Computed values

crystal, space group, functional, remark, result
Ba2CuTcO6, I4/mmm, r2SCAN, the magnetic order is undecided, maximum local magnetic moment 0.59 Bohr magnetons; μ_0M_s 0.14 T; spin polarization ratio at the Fermi energy (absolute value) 65 %; energy of the lowest non-ferromagnetic order relative to the ferromagnetic state 4 meV per magnetic atom
LiBa3CoVO8, No. 156, r2SCAN, -, maximum local magnetic moment 2.89 Bohr magnetons; μ_0M_s 0.00 T; energy of the lowest non-ferromagnetic order relative to the ferromagnetic state -20 meV per magnetic atom
K4Mn2OsAs4, No. 121, r2SCAN+rVV10, -, maximum local magnetic moment 3.77 Bohr magnetons; μ_0M_s 0.00 T; energy of the lowest non-ferromagnetic order relative to the ferromagnetic state -117 meV per magnetic atom
Co2HfSi, No. 194, r2SCAN, -, maximum local magnetic moment 0.76 Bohr magnetons; μ_0M_s 0.00 T; spin polarization ratio at the Fermi energy (absolute value) 0.0 %
CrSbTe, P213, r2SCAN+rVV10, -, maximum local magnetic moment 3.13 Bohr magnetons; μ_0M_s 0.48 T; energy of the lowest non-ferromagnetic order relative to the ferromagnetic state 48 meV per magnetic atom
TiOI, No. 59, r2SCAN+U+rVV10, the magnetic order is undecided, maximum local magnetic moment 0.70 Bohr magnetons; μ_0M_s 0.18 T; energy of the lowest non-ferromagnetic order relative to the ferromagnetic state 0.0 meV per magnetic atom
Hg3MnO2F6, No. 166, r2SCAN+U+rVV10, -, maximum local magnetic moment 2.49 Bohr magnetons; μ_0M_s 0.00 T; energy of the lowest non-ferromagnetic order relative to the ferromagnetic state -1 meV per magnetic atom
MgFe4MoO8, No. 12, r2SCAN+U, -, maximum local magnetic moment 3.73 Bohr magnetons; μ_0M_s 0.00 T; energy of the lowest non-ferromagnetic order relative to the ferromagnetic state -164 meV per magnetic atom
Tl4CuO2I2, No. 72, r2SCAN+rVV10, -, maximum local magnetic moment 0.56 Bohr magnetons; μ_0M_s 0.00 T; energy of the lowest non-ferromagnetic order relative to the ferromagnetic state -18 meV per magnetic atom
Ba2CrMn3P4, No. 132, r2SCAN+rVV10, the magnetic order is undecided, maximum local magnetic moment 3.63 Bohr magnetons; μ_0M_s 0.00 T; spin polarization ratio at the Fermi energy (absolute value) 0.0 %
Tl2CuF4, No. 14, r2SCAN, -, maximum local magnetic moment 0.75 Bohr magnetons; μ_0M_s 0.09 T; energy of the lowest non-ferromagnetic order relative to the ferromagnetic state 0.0 meV per magnetic atom
BaVN2, P4/nmm, r2SCAN, -, maximum local magnetic moment 0.73 Bohr magnetons